formula, symmetry, method, remark, net magnetization [μB/atom]
Ca3La2Fe2Nb2As2N6S, I4/mmm, r²SCAN, -, 0.0
GeSiSe4, #82, r2SCAN+rVV10, -, 0.0
GeMo2N4, Cm, r²SCAN, the magnetic order is undecided, 0.0
VCeO4, #12, HSE, the magnetic order is undecided, 0.2
Fe3MnNbHf, #160, r²SCAN, -, 1.3
ZnMo4O8, C2, r2SCAN+U, -, 0.0
Mo3InN5, #63, r²SCAN, -, 0.0
MnCoNaRbSe3, #36, r²SCAN, -, 0.0
La3Hf4N3, P1, r²SCAN, the magnetic order is undecided, 0.0
Ga4Ni8VTa3, #221, r²SCAN, -, 0.0
antiperovskite TlSc3C, -, r²SCAN, -, 0.0
TcBO4, I41/amd, r²SCAN, -, 0.0